Calculated properties

Crystal  Symmetry  System  Functional  Remark  Result
non-crystalline Ga-Zn oxide of metal composition Ga:Zn = 1:5  -  Ga atom (bonded to 4 O; 2.43 Å from the defect) at interstitial H (charge -1; as a hydroxyl; nearest metals Ga at 2.4 Å, Zn at 2.6 Å, Zn at 2.7 Å, Zn at 2.8 Å and Zn at 2.8 Å)  HSE06 on r2SCAN geometries  such values missed their lab check; a learned potential made the glass; metals trap two of the electrons, and in HSE06 such forms are almost never as stable as charge +1; includes a lasting rearrangement of the glass  ⁷¹Ga quadrupolar coupling constant C_Q -22.7 MHz
abstraction Ta(CH3)3Cl2(g) + F(g) → Ta(CH2)(CH3)2Cl2(g) + HF(g)  -  -  ωB97M-V//ωB97X-D3(BJ)  this method missed its lab check on transition metals' reaction enthalpies  molar reaction enthalpy ΔrH at T = 298 K -153.7 kJ/mol; molar Gibbs energy change on reaction at 100 °C and a pressure of 1 bar -165.7 kJ/mol; molar Gibbs energy change on reaction at 200 °C and a pressure of 1 bar -169.1 kJ/mol; molar Gibbs energy change on reaction at 300 °C and a pressure of 1 bar -172.6 kJ/mol; molar Gibbs energy change on reaction at 400 °C and a pressure of 1 bar -176.1 kJ/mol
amorphous SiO2 surface with an OH density of 4.1 nm⁻²  -  etch step (*O)3Si(OH) + HF(g) + HF(g) → (*O)3SiF + HF(g) + H2O(g) (HF replacing OH, with a second HF as the proton's relay), at one SiO₄ unit with initial-state Si–O distances of 1.59, 1.61, 1.64 and 1.65 Å, lateral cell area 1.45 nm²  rev-vdW-DF2//r2SCAN+rVV10  not checked against measurements; one patch of a glass that a learned potential made; one site of one small amorphous model; the surface is metastable, as it has a lower form  coadsorption energy of the two molecules before reaction (negative = bound) -1.37 eV; ΔE_rxn (separated reactants → separated products) -0.09 eV; most favorable ΔEr among the sites examined, with reactants and products both at infinite separation -0.25 eV; reaction energy before product desorption, relative to the separated reactants -0.80 eV; energy to desorb both gaseous products 0.70 eV
Ti3SiC2  P6_3/mmc, #194  platinum diffusing by the vacancy mechanism, substitutional on the Si site, paired with V_Si  DFT (r2SCAN)  this method missed its lab check  activation energy of diffusion at a fixed vacancy concentration 0.58 eV
dissociation of adsorbed Pt(PF3) into adsorbed Pt and adsorbed PF3 on Si-terminated PtSi(011) (axes b < a < c) precovered with 10.1 Si atoms/nm²  -  A = 1.58 nm²  harmonic transition-state theory on RPBE//rev-vdW-DF2  the saddle has no imaginary mode on a rigid slab  log10 kf(200 °C) in s⁻¹ -0.1; log10 kf(300 °C) in s⁻¹ 2.3; log10 kf(400 °C) in s⁻¹ 4.0
ordered Hf0.5Zr0.5O2  Pc, #7  magnesium at the hafnium position adjacent to yttrium at the hafnium position (Mg_Hf–Y_Hf), polar orthorhombic phase, Hf and Zr in alternate (001) planes, charge 0, spin 1/2, about C1 symmetry, nucleus: Y with 7 O at 2.14 to 3.00 Å, part of the defect, 4.48 Å from the atom with the most spin  DD-PBE0 on HSE06 geometries  a lower, rearranged state exists; the isotropic part lacks core polarization  isotropic HFCC of ⁸⁹Y 0.05 MHz; Y-89 axial HFCC b (A∥ = a_iso + 2b) -0.10 MHz
intermetallic Ni3Sn4  C2/m, #12  -  DFT (r2SCAN)  not checked against measurements  G/A (ballistic) across (111) 0.569 ×10¹⁵ S/m²; orientation-averaged ballistic conductance per unit area 0.528 ×10¹⁵ S/m²
hydroxylated m-HfO2(-111) with terminal and bridging OH coverages of 2.3 and 2.3 nm⁻²  -  O atom (in AlClHO; bonded to H and Al, and to Hf of the surface) of the adsorbed product of the step O-AlMeCl* + H2O → O-AlCl(OH)* + CH4 (earlier: AlMe2Cl monomer binds at O-H and loses Me as CH4), at a coverage of 0.76/nm²  HSE06 ΔSCF on r2SCAN+rVV10 geometries  its lab check passed, but had no case like this; the product may have lower forms  O 1s core ionization energy (relative to the vacuum level of the surface with no adsorbate, calibrated using one experimental peak) 537.60 eV; ΔEB(O 1s) relative to the substrate line 2.40 eV